First-principles data

a free pair of neutral iron and copper atoms (lowest electronic state found, positive if the Cu end is positive) was studied in scalar-relativistic r2SCAN, where its net electric dipole at a pair distance of 2 Å equals -0.58 D. Within LC-ωPBE-D3(BJ)/SMD//B3LYP-D4, the breaking of the Hf-O bond in a cluster model of HfO2, Hf(OH)3-OHf(OH)3, on reaction with OH⁻ in the aqueous phase (3 further explicit waters, etchant at 1 mol/L, hydrolysis) (remark: this method missed its lab check; the change with temperature is unreliable; the metal has fewer neighbors than in many solids, so may react far more easily than its film; the metal may hold too few waters; ωB97M-V's barriers on metals are below measured ones; forms with a further bridge, which can be much lower, were left out) is found to have a per-bond log10 TST rate (rate in s⁻¹) for 1 M etchant at T = 80 °C of 4.4. Within r2SCAN+rVV10//rev-vdW-DF2, the CH2CH2CH2CH2CH2CH2 ring adsorbed on Ru(10-11) (remark: the same calculation in rev-vdW-DF2 missed its lab check on binding energies) is found to have a ΔG_ads (harmonic approximation, 200 °C, 10 Pa) of 0.18 eV, a ΔG_ads (harmonic approximation, 300 °C, 10 Pa) of 0.41 eV and a ΔG_ads (harmonic approximation, 400 °C, 10 Pa) of 0.64 eV. Within transition-state theory on r2SCAN+rVV10, the reaction O-H* + HfCp(NMe2)3 → O-Hf(C5H5)(NMe2)2* + HNMe2 (HfCp(NMe2)3 = (cyclopentadienyl)tris(dimethylamido)hafnium) at a full inhibitor layer of benzotriazole (bound by benzotriazole + OH* → C6H4N3* + H2O; 2.1 per nm²) on a-SiO2 slab with 4.1 surface OH per nm² (1.45 nm² cell, gas at 10 Pa) (remark: not checked against measurements; from a constrained structure, not a true saddle; one patch of a glass that a learned potential made; the slab has a lower form; the top may be a constrained point on the way into the layer; with estimated vibrations) is found to have a kB T² d ln k/dT for the reaction from the adsorbed state at 250 °C of 0.38 eV, a log10 A (s⁻¹), reaction from the adsorbed state, 250 °C of 12.1, a log10 of the rate constant from the adsorbed state in s⁻¹ at 250 °C of 8.4, a log10 of the back-reaction rate constant in s⁻¹ at 250 °C of 4.1 and a log10 of the reactive uptake coefficient at 250 °C of -2.3.